PtSc₂ZrO₆ [C2/m] by DFT-r2SCAN -> volumetric mass density 6.47 g/cc, cohesive energy 6.70 eV atom⁻¹